clean Ru(0001), band of the torsion of CH3 bonded to N (mixed with the skeletal bend at N bonded to two C, Hf and Ru; rock of CH3 bonded to N; the higher in wavenumber of 2 such; one mode per cell) at the reacting site after the step Hf(NMe2)4 → Hf(NMe2)3* + NMe2*, 1.0 nm² surface cell
functional: PBEsol
remark: not checked against measurements; the product may have lower forms
IR intensity per cell with the field normal to the surface: 0.6 km/mol

dissociative ionization of gaseous CoClBr into CoCl + Br⁺ + 2 e⁻ by electron impact
functional: CCSD(T)//ωB97X-D3(BJ)
remark: not checked against measurements; spin-contaminated
thermodynamic threshold energy at 0 K: 15.51 eV

the aqueous cleavage of the Ga-O bond of Ga(OH)2(H2O)-OGa(OH)2(H2O) (a cluster model of Ga2O3) by water (helped by NH3), 3 further explicit waters, etchant at 1 mol/L, hydrolysis
functional: r2SCAN-D4/SMD//B3LYP-D4
remark: this method missed its lab check; the metal has fewer neighbors than in many solids, so may react far more easily than its film; the metal may hold too few waters; ωB97M-V's barriers on metals are below measured ones; forms with a further bridge, which can be much lower, were left out
largest free energy barrier at 25 °C measured from the reactants or any preceding minimum: 26.4 kJ mol⁻¹
per-bond log10 TST rate (rate in s⁻¹) for 1 M etchant at T = 25 °C: 8.2

O vacancy holding two H in amorphous In-Ga oxide (In:Ga = 1:1), per-site values, averaged
functional: HISS + transition-state theory with r2SCAN prefactors
remark: a learned potential made the glass; not checked against measurements
log10 of the lowest-barrier hop rate per second, two H on metals → one H on metal + hydroxyl, charge 0, 100 °C: -5.6
log10 of the lowest-barrier hop rate per second, two H on metals → one H on metal + hydroxyl, charge 0, 250 °C: -0.2
log10 of the lowest-barrier hop rate per second, two H on metals → one H on metal + hydroxyl, charge 0, 400 °C: 2.8

decomposition of adsorbed Al(Me-amd)(C2H5) to adsorbed Al(Me-amd) and C2H5 fragments on the Al/Rh termination of RhAl(110), Me-amd: N,N'-dimethylacetamidinate
functional: harmonic transition-state theory on optB88-vdW//rev-vdW-DF2
remark: the same calculation in rev-vdW-DF2 missed its lab check on barriers
200 °C forward rate constant, log10(k/s⁻¹): 5.9
300 °C forward rate constant, log10(k/s⁻¹): 7.3
400 °C forward rate constant, log10(k/s⁻¹): 8.3
log10 of the reverse rate constant in s⁻¹ at 300 °C, per site at unit coverages: 7.5

hydrogenated amorphous SiCN with 39 atomic percent hydrogen (simulated as Si36N22C28H54), one NH3 molecule, guest stationary in the most stable position of one cell, its centre 0.33 Å from the nearest atom of the empty glass, nearest guest–host pair N–Si at 1.80 Å
functional: r2SCAN+rVV10
remark: the glass is a bond-switching model; bonds of the glass change
QTAIM charge of the molecule: -0.09 e
greatest distance between bonded atoms of the molecule: 1.073 Å
max. glass-atom displacement: 2.34 Å
strain energy of the glass network: 1.49 eV

CCN adsorbed on Si-terminated NbSi2(10-12)
functional: optB88-vdW//rev-vdW-DF2
remark: the same calculation in rev-vdW-DF2 missed its lab check; the surface itself rearranges
energy of formation from CH4(g), NH3(g) and H2(g): 2.87 eV

MoO2Cl2 + HI → MoO2ClI + HCl (gas-phase protonolysis)
functional: transition-state theory with Eckart tunneling on PW6B95-D3(BJ)//ωB97X-D3(BJ)
remark: the same calculation in ωB97M-V missed its lab check on rates
log₁₀ of the rate coefficient in cm³ molecule⁻¹ s⁻¹ at 100 °C in the high-pressure limit: -21.4
log₁₀ of the rate coefficient in cm³ molecule⁻¹ s⁻¹ at 200 °C in the high-pressure limit: -19.7
log₁₀ of the rate coefficient in cm³ molecule⁻¹ s⁻¹ at 300 °C in the high-pressure limit: -18.5
log₁₀ of the rate coefficient in cm³ molecule⁻¹ s⁻¹ at 400 °C in the high-pressure limit: -17.7

amorphous In-Ga-Zn oxide (In:Ga:Zn = 5:1:3), O atom (neighbours Zn at 1.99 Å (which has 4 O), In at 2.18 Å (6 O), In at 2.20 Å (5 O), In at 2.20 Å (5 O); 2.79 Å from the defect) at an O vacancy holding one H (charge +1; as H on metal; the missing O was bonded to 3 In and 1 Zn; nearest metals Zn at 1.8 Å, In at 2.2 Å, In at 2.3 Å, In at 2.5 Å and In at 3.6 Å)
functional: r2SCAN ΔSCF
remark: not checked against measurements; a learned potential made the glass; without the cell's charged background, about 0.2 eV higher per unit of positive charge
O 1s core-level binding energy shift relative to the O average in the defect-free film: -0.08 eV

initially unpassivated, dimerized diamond (100) in the symmetric (2×1) structure, after adsorbing 15.8 fluorine atoms per nm², 1.01 nm² supercell
functional: r2SCAN+rVV10
remark: r2SCAN+rVV10's magnetism here may be an artefact; this method missed its lab check on level shifts
modification-induced vacuum level shift, measured against the potential deep inside the slab: 1.54 eV

aqueous cleavage of the Sn-O bond of Sn(OH)3-OGa(OH)2(H2O) (a cluster model of an oxide of In, Ga, Zn or Sn, such as IGZO or ITO) by water, hydrolysis in pure water, 3 additional explicit water molecules
functional: r2SCAN-D4/SMD//B3LYP-D4
remark: this method missed its lab check; includes the metal's uptake of water; the metal may hold too few waters; forms with a further bridge, which can be much lower, were left out
reactant-complex free energy at 25 °C, referenced to the free reactants: -74.7 kJ mol⁻¹
free energy change from the separate reactants to the Sn-O bond-breaking transition state at 25 °C: -31.2 kJ mol⁻¹
relative Gibbs energy of the post-reaction complex (25 °C, separated reactants as zero): -46.2 kJ mol⁻¹

cyclo[SiSiSi](ads) on Ir(111)
functional: RPBE//rev-vdW-DF2
remark: the same calculation in rev-vdW-DF2 missed its lab check; an adsorbate's atoms are at most weakly bonded to each other
ΔEf [SiH4(g)/H2(g) reference]: -3.36 eV

InP, substitutional I impurity at the P site, charge +2, defect conc. 1E20 cm-3, w/o free-carrier scattering
functional: r2SCAN + T-matrix and Boltzmann transport
remark: this method missed its lab check on dopants that give free carriers; the defect's scattering is probably a little low
reduction in lattice thermal conductivity at 300 K: 71 %
300 K thermal resistivity rise due to defects: 38 m K/kW

non-polar orthorhombic (Pbcn) Hf0.5Zr0.5O2 with La on 6.25% of the cation sites and F on 3.12% of the anion sites, stress-free, one quasi-random Hf15Zr15La2O62F2 cell
functional: HSE06 on r2SCAN+rVV10 geometries
remark: not checked against measurements
calculated energy band gap (counting any defect levels): 6.17 eV

aqueous-phase ligand substitution step [ZrF(OH)(H2O)6]²⁺ + HF ⇄ [ZrF2(H2O)6]²⁺ + H2O
functional: ωB97M-V/SMD//B3LYP-D4 with 12 explicit outer waters plus a DLPNO-CCSD(T) correction found without them
remark: not checked against measurements, and ωB97M-V/SMD's mean absolute error on binding constants is 1.8 log units
logarithmic equilibrium constant log K at 25 °C: 8.2

isolated Ag⁰–Sn⁰ atom pair, CM-frame energies, classical scattering off the repulsive wall of the lowest electronic state found
functional: scalar-relativistic LDA
remark: not checked against measurements
diffusion cross section at 100 eV: 5.32 Å²
diffusion cross section at 300 eV: 3.49 Å²
diffusion cross section at 1000 eV: 1.95 Å²
diffusion cross section at 3000 eV: 1.07 Å²

low-density a-InGaZnO4 model with ρ = 5.24 g·cm⁻³, Ga atom (bonded to 4 O at 1.83 to 1.93 Å), melt-quench model no. 8, without defects
functional: LAK on r2SCAN geometries
remark: such values missed their lab check; a learned potential made the glass
⁷¹Ga quadrupole coupling constant (C_Q): -11.3 MHz

the aqueous cleavage of the Al-O bond of Al(OH)2(H2O)-OSi(OH)3 (a cluster model of a silicate of Al) by H3PO4, 3 further explicit waters, etchant at 1 mol/L, a path on which the metal first binds the new group
functional: r2SCAN-D4/SMD//B3LYP-D4
remark: this method missed its lab check; includes the metal's uptake of water; the metal may hold too few waters; forms with a further bridge, which can be much lower, were left out
reactant-complex free energy at 25 °C, referenced to the free reactants: -27.7 kJ mol⁻¹
Gibbs free energy change at 25 °C from the separated reactants to transition state 1 (Al-O bond-forming step): -4.7 kJ mol⁻¹
free-energy difference at 25 °C (first intermediate, with the bond intact and a non-water entering group attached to the metal, minus separated reactants): -14.0 kJ mol⁻¹
G_rel of the 2nd TS (2 H transfers, T = 25 °C, zero at isolated reactants): -18.0 kJ mol⁻¹
Gibbs free energy of the second intermediate (bond intact, new non-water ligand on the metal) relative to the separated reactants at 25 °C: -50.2 kJ mol⁻¹
G_rel of the 3rd TS (2 H transfers, T = 25 °C, separated reactants as reference): -21.6 kJ mol⁻¹

gas-phase dissociative electron attachment e⁻ + ZrCl4(SMe2) → ZrCl3(SMe2) + Cl⁻
functional: ωB97M-V//ωB97X-D3(BJ)
remark: not checked against measurements
thermodynamic threshold energy at 0 K: 1.11 eV

the gas-phase dissociative electron attachment e⁻ + Mo(NtBu)2Cl → Mo(NtBu)Cl⁻ + NtBu
functional: PBE0-D3(BJ)//ωB97X-D3(BJ)
remark: not checked against measurements
thermodynamic threshold energy at 0 K: 3.27 eV

bixbyite In2O3, pair made of interstitial O and a substitutional Si impurity at the In site, charge 0, spin 1/2, on the In site with 6 O at a mean 2.19 Å, about C1 symmetry, nucleus: In with 6 O at 2.07 to 2.28 Å, 2.07 Å from the atom with the most spin
functional: r2SCAN on HSE06 geometries
remark: this charge is never the stable one; the isotropic part lacks core polarization
isotropic hyperfine coupling constant a_iso for ¹¹⁵In: -102 MHz
b(¹¹⁵In) (A∥ = a + 2b): -2.53 MHz

decomposition of adsorbed CCHCHCO to adsorbed CHCHC and adsorbed CO on the Rh(111) surface
functional: optB88-vdW//rev-vdW-DF2
remark: the same calculation in rev-vdW-DF2 missed its lab check
barrier height from the adsorbed reactant to the transition state: 0.87 eV

Mo(110) with one threefold-site O atom per two top-layer Mo atoms (2×1 periodicity), C atom (in C4H9S; bonded to 3 H and C) of reacted BuSH (split into C4H9S (on Mo) and H (on Mo)), coverage 0.89 × 10¹⁴ cm⁻²
functional: PBEsol ΔSCF on r2SCAN+rVV10 geometries
remark: its lab check passed, but had no case like this; other products may be lower; the hole is probably overscreened in this small cell
BE(C 1s) relative to the Fermi edge with single-line experimental calibration: 284.67 eV

RuAl (space group #221), Al vacancy (V_{Al}) diffusion, self-diffusion
functional: RPBE on r2SCAN geometries
remark: not checked against measurements; a structure wasn't relaxed in its final electronic state; activation energies built on it missed their lab check
migration barrier in all three dimensions: 2.89 eV

zinc-blende GeSi (space group #216), substitutional Be impurity at the Si site, modeled as ordered, charge state q = -2
functional: PBEsol
Be self-force constant (same in all directions): 8.9 eV/Å²

gas-phase dissociation InMe3(NH3) → InMe3 + NH3
functional: CCSD(T)//ωB97X-D3(BJ)
remark: not checked against measurements
dissociation energy at 0 K: 0.64 eV

Y2RhSi3 (space group #194), r2SCAN lattice parameters and atomic positions
functional: PBEsol
ρλ along the a axis at constant λ: 32.7 ×10⁻¹⁶ Ω m²
ρ₀λ product along c (constant mean free path approximation): 27.4 ×10⁻¹⁶ Ω m²
constant-mean-free-path ρλ (harmonic mean over the three principal axes): 30.7 ×10⁻¹⁶ Ω m²

freestanding (-111)-oriented monoclinic HfO2 (P21/c) thin film with a thickness of 5 cation layers, NH3 uptake: 3 per 44 Å² per face
functional: one-shot HSE06 on r2SCAN+rVV10 orbitals and geometries
remark: not checked against measurements; sensitive to the arrangement of H; the k-mesh can miss a band edge
mean electron affinity χ of the two faces, referenced to the bulk conduction band minimum: -0.55 eV

m-HfO2(001) between two TaN(001) contacts, O atom (bonded to 4 Hf at 2.16 to 2.30 Å; 4.6 Å into the monoclinic HfO2(001) from the electrode's outer plane) in a stack
functional: LAK ΔSCF on r2SCAN geometries
remark: atoms' shifts narrowly missed their lab check; one small model of the interface; the stack has a lower, rebuilt form; the shift's zero is unsure by a few tenths of an eV
O 1s peak shift towards higher binding energy from the average position in monoclinic HfO2(001) at 3 to 5.5 Å from the metal surface: -0.08 eV

SiH2Cl2 adsorbed on the hydroxylated α-Al2O3 (0001) surface (15.3 bridging OH nm⁻²), non-dissociative adsorption, θ = 0.73 nm⁻²
functional: r2SCAN+rVV10
remark: a bond of the surface opens
net QTAIM charge of the adsorbate: 0.03 e
vacuum level shift upon adsorption: 1.23 eV

amorphous In-Ga oxide (In:Ga = 1:2), Ga atom (neighbours O at 1.79, 1.88 and 1.89 Å; nearest metal Ga at 2.73 Å; 2.04 Å from the defect) with the most spin in its sphere at an O vacancy (charge +1; the missing O was bonded to 3 Ga; nearest metals Ga at 1.8 Å, Ga at 2.0 Å, Ga at 2.2 Å, In at 3.3 Å and Ga at 3.4 Å)
functional: LAK on r2SCAN geometries
remark: not checked against measurements; a learned potential made the glass; the isotropic part lacks core polarization; this form is never the stable one in HSE06
isotropic ⁶⁹Ga hyperfine interaction A_iso: 1644 MHz
principal value of A(⁶⁹Ga) with the smallest magnitude: 1574 MHz
intermediate-magnitude principal value of the ⁶⁹Ga hyperfine tensor: 1577 MHz
⁶⁹Ga hyperfine tensor eigenvalue of greatest magnitude: 1780 MHz

amorphous In-Ga-Zn oxide (In:Ga:Zn = 1:3:6), O atom (bonded to 2 Ga and 1 Zn; 3.68 Å from the defect) at interstitial H (charge -1; as a hydroxyl; nearest metals Zn at 2.3 Å, Zn at 2.4 Å, Ga at 2.4 Å, Zn at 2.7 Å and Zn at 2.9 Å)
functional: LAK on r2SCAN geometries
remark: such values missed their lab check; a learned potential made the glass; metals trap two of the electrons, and in HSE06 such forms are almost never as stable as charge +1
¹⁷O quadrupolar coupling constant C_Q: 4.33 MHz